{"formula": "ScHfCuGa", "sg": "F-43m, cubic", "case": "(110)-oriented surface, 9.2-Å-thick slab", "xc": "HSE06", "calculated energy gap [eV]": 0.0}
{"formula": "SrNi2Si2", "sg": "I4/mmm", "xc": "rMS-RPBEl", "remark": "doubtful: it includes the strain energy of another functional's geometry", "formation energy from the elements [eV/atom]": -0.5}
{"formula": "CdZn3S3Se", "sg": "Pma2", "case": "Cu substituting for Cd, 1 in 4", "xc": "PET-OMat-S+D3(BJ) (machine-learned potential)", "ΔE_sub [eV]": 1.0}
{"formula": "Nb3Ru", "sg": "Cmcm, orthorhombic", "case": "(001)-oriented surface, 4.5-Å-thick slab", "xc": "LDA", "density of states within about 0.2 eV of the Fermi energy [states/eV per atom]": 1.312}
{"formula": "Ca2AlF8", "case": "thin (100)-oriented layer, slab thickness of about 13 Å, surface indexed in the ordered cell", "xc": "HSE06", "density of states within about 0.2 eV of the Fermi energy [states/eV per atom]": 0.420}
{"formula": "Ti", "sg": "P6/mmm", "case": "Zr substituting for Ti (14-fold site), 1 in 36", "xc": "rev-vdW-DF2", "remark": "doubtful: it includes the strain energy of another functional's geometry", "ΔE_sub [eV]": 0.2}
{"formula": "ordered Zr0.5Ti0.5SeTe", "sg": "P2/m, monoclinic", "case": "free-standing 2D crystal, layer count 1", "xc": "r²SCAN+SOC", "density of states within about 0.2 eV of the Fermi energy [states/eV per atom]": 0.240}
{"formula": "Y3Sc4N7", "sg": "R-3m", "case": "Zr substituting for Y (site 1 of 2), 1 in 9", "xc": "AM05", "calculated ε(lowest unoccupied) − ε(highest occupied) [eV]": 0.000}
{"formula": "CmPd3", "sg": "Pm-3m", "case": "neutral Pd-on-Cm antisite, 32-atom cell, Cm-rich", "xc": "r²SCAN", "formation energy [eV]": 5.2}
{"formula": "Ta2WVS8", "sg": "P-6m2, hexagonal", "case": "S-site P (P_S) (site 4 of 4), 1 in every 24 substituted", "xc": "rVV10", "density of states within about 0.4 eV of the Fermi energy [states/eV per atom]": 0.517, "maximum local spin moment [μ_B]": 0.885}
{"formula": "Na3MgHP2O8", "sg": "P-1, triclinic", "case": "P-site Ge (Ge_P), 1 in every 6 substituted", "xc": "HSEsol", "calculated largest gap near EF [eV]": 4.379, "calculated ε(lowest unoccupied) − ε(highest occupied) [eV]": 2.043, "total spin magnetic moment of the cell [μ_B]": 1, "maximum local spin moment [μ_B]": 0.640}
{"formula": "MgNi2Pd2Ag4", "sg": "Immm, orthorhombic", "xc": "WC", "density of states within about 0.4 eV of the Fermi energy [states/eV per atom]": 0.975}
{"formula": "Ag2HgSiSe3Te", "sg": "Cm", "case": "(010) surface, 12.5 Å film", "xc": "HISS+SOC", "E_vac − E_VBM [eV]": 6.4}
{"formula": "AuInSn", "sg": "F-43m", "xc": "LDA", "remark": "doubtful", "density of states within about 0.4 eV of the Fermi energy [states/eV per atom]": 0.344}
{"formula": "Ca4LaY3Te7S", "sg": "P1, triclinic", "case": "close dopant pair", "xc": "r²SCAN+SOC", "density of states within about 0.4 eV of the Fermi energy [states/eV per atom]": 0.411}
{"formula": "AgCu5", "sg": "P4/mmm, tetragonal", "case": "(110)-oriented surface, 3.7-Å-thick slab", "xc": "PBEsol", "density of states within about 0.2 eV of the Fermi energy [states/eV per atom]": 0.301}